Simulation summary

We ran PBEsol on vanadium-site W in BaHfV2O8 (space group P-3m1, #164) (1 in 6) (remark: doubtful: the moment doesn't fit the electron count, so bands are partly filled on this k-mesh) and found that its net spin moment of the cell is 0.560 μB and its largest spin moment on one atom is 0.080 μB.

When Re substituting for Sn in Ruddlesden-Popper Ba2SnO4 (space group I4/mmm) (1 in 5) is calculated with HSE06, the calculated gap between filled and empty levels is 2.496 eV and the net spin moment of the cell is 3 μB.

We ran r2SCAN+rVV10 on a neutral vacant Nb site in FeNbF6 (space group Fm-3m, #225) (32-atom cell) and found that its density of states within about 0.4 eV of the Fermi level is 0.238 states/eV per atom, its spin polarisation near the Fermi level is -98.26 % and its net spin moment of the cell is 17 μB.

We ran SevenNet-0 (machine-learned potential) on WMo2Cr (space group P4/mmm, #123) and found that its energy of formation is -0.02 eV per atom.

We ran r2SCAN on S-site P in Mg2CuGaS4 (space group I-42m, #121) (1 in 16) and found that its lattice constant a is 5.499 Å, its lattice constant c is 10.96 Å, its mean distance from the doped site to its 4 nearest neighbours is 2.381 Å and its change in volume per atom is 0.611 %.

We ran r2SCAN on ZrTa2WC4 (space group C2/m) and found that its energy of formation is -0.61 eV per atom.

We ran PET-MAD-S 1.6 (machine-learned potential) on a neutral vacant Al site in Hf2AlSi2 (space group Immm, #71) (30-atom cell, from the pure elements) and found that its defect formation energy is 0.69 eV.

When Na substituting for Ta in D022 TaAl3 (space group I4/mmm) (1 in 9) is calculated with r2SCAN, the substitution energy is 2.73 eV.

We ran PBEsol on Na2AgCl3 (space group I4/mmm, #139) and found that its lowest optical phonon at the zone centre (negative if imaginary) is 40.59 cm⁻¹, its mean electronic relative permittivity is 3.406, its long-wavelength refractive index (mean over directions) is 1.846 and its birefringence (extraordinary less ordinary index) is -0.062.

We ran PBEsol on a neutral vacant B site in MgB2S4 (space group I4/m, #87) (56-atom cell, from the pure elements) (remark: doubtful) and found that its defect formation energy is 3.81 eV.

When a neutral P vacancy (site 2 of 4) in In3Al3P4Sb2 (space group P1) (24-atom cell, from the pure elements) is calculated with r2SCAN, the defect formation energy is 3.48 eV.

When a neutral vacant Ni site (next to 6 Ir and 6 Ni) in Ir4Ni5 (space group I4/mmm, #139) (27-atom cell, Ni-rich) is calculated with AM05 (remark: doubtful: it includes the strain energy of another functional's geometry), the defect formation energy is 1.89 eV.

When a neutral K vacancy (site 2 of 2) in K4NaAt5 (space group R-3m) (30-atom cell, from the pure elements) is calculated with PBEsol, the defect formation energy is 3.83 eV.

When a two-dimensional (2D) nanosheet of Sb2STe2 (space group P2/m, #10) (1 layer) is calculated with LDA, the ionization potential is 5.42 eV.

We ran HSE06 on the (0001) face of Fe7Co2 (space group P-3m1, #164) (14.6 Å film) (remark: doubtful: it includes the strain energy of another functional's geometry) and found that its surface energy is 2.64 J/m².

We ran LDA on a (10-10)-oriented film of Mg3Ir2PdIn3 (about 13 Å thick (on the ordered crystal's own axes), with Al for the outermost In) and found that its density of states within about 0.2 eV of the Fermi level is 0.413 states/eV per atom.

We ran MACE-MPA-0 (machine-learned potential) on La2PtPd2 (space group Immm, #71) and found that its lowest optical phonon at the zone centre (negative if imaginary) is 48.46 cm⁻¹.

We ran PBEsol on the (10-10) face of Ba3FeSb2O6 (space group P-3m1, #164) (5.0 Å film) (remark: not the ground state) and found that its density of states within about 0.2 eV of the Fermi level is 0.425 states/eV per atom, its spin polarisation near the Fermi level is -40.46 % and its largest spin moment on one atom is 2.722 μB.

We ran GAM on Co-site Au in hexagonal MnCoGe (space group P6_3/mmc, #194) (1 in 12) and found that its density of states within about 0.4 eV of the Fermi level is 0.652 states/eV per atom, its spin polarisation near the Fermi level is -36.96 % and its largest spin moment on one atom is 3.568 μB.

We ran PBEsol on the (010) surface of Fr2N2Br (space group C2/m) (7.4 Å film) and found that its density of states within about 0.2 eV of the Fermi level is 0.522 states/eV per atom.

When Hg-site vanadium in beta-mercury sulfide (space group F-43m, #216) (1 in 27) is calculated with HISS, the net spin moment of the cell is 3 μB and the largest spin moment on one atom is 1.843 μB.

When the (0001) surface of hcp Ba (space group P63/mmc) (14.2 Å film) is calculated with r2SCAN, the work function is 2.32 eV. Experiment gives Ba (Im-3m) a work function of 2.48 eV (polycrystal, photoelectric).

We ran PBEsol on Bi2SbTe (space group R-3m, #166) and found that its lowest optical phonon at the zone centre (negative if imaginary) is 55.10 cm⁻¹.

When the (110) face of TaAu (space group P4/mmm, #123) (12.2 Å film) is calculated with r2SCAN, the surface energy is 2.08 J/m².

When a (110)-oriented film of Ca3Pd2Au (about 7 Å thick, with Hg for the outermost Au) is calculated with PBEsol (remark: doubtful), the density of states within about 0.2 eV of the Fermi level is 0.368 states/eV per atom.

When Ag substituting for Ca in CaAuBi (space group F-43m) (1 in 8) is calculated with HSE12s, the density of states within about 0.4 eV of the Fermi level is 0.124 states/eV per atom.

We ran BLYP+D3 on the (010) surface of K2CdSbH (space group P21/m) (4.8 Å film) (remark: doubtful: it includes the strain energy of another functional's geometry) and found that its surface energy is 0.42 J/m².

We ran PET-OMat-S (machine-learned potential) on a neutral vacant Cu site in TaNb4Cu4Si4 (space group I4/m, #87) (26-atom cell, from the pure elements) and found that its defect formation energy is 1.23 eV.

We ran r2SCAN on a neutral vacant Te site (site 1 of 4) in In4GaTe4Se (space group Imm2, #44) (30-atom cell) and found that its density of states within about 0.4 eV of the Fermi level is 0.369 states/eV per atom.

When Pd substituting for Co in Ta2Co (space group I4/mcm) (1 in 8) is calculated with AM05 (remark: doubtful: the average over energy may be far from the value at the Fermi level itself, and can even change the other way), the density of states within about 0.4 eV of the Fermi level is 0.910 states/eV per atom.

We ran SevenNet-0 (machine-learned potential) on Ba4In2O (space group I4_1/amd, #141) (remark: doubtful: it relaxed to a cell whose proportions differ from the given one's by over 8%) and found that its elastic constant C44 is 10.60 GPa, its Poisson's ratio (Hill average) is 0.340, its longitudinal speed of sound in a polycrystal is 3.023 km/s, its transverse speed of sound in a polycrystal is 1.488 km/s and its elastic Debye temperature is 151.7 K.

When a neutral vacant Cr site (site 2 of 2) in Cr2NbMoN4 (space group P3m1, #156) (32-atom cell) is calculated with vdW-DF2, the density of states within about 0.4 eV of the Fermi level is 0.503 states/eV per atom, the spin polarisation near the Fermi level is -5.62 %, the net spin moment of the cell is 2.995 μB and the largest spin moment on one atom is 0.955 μB.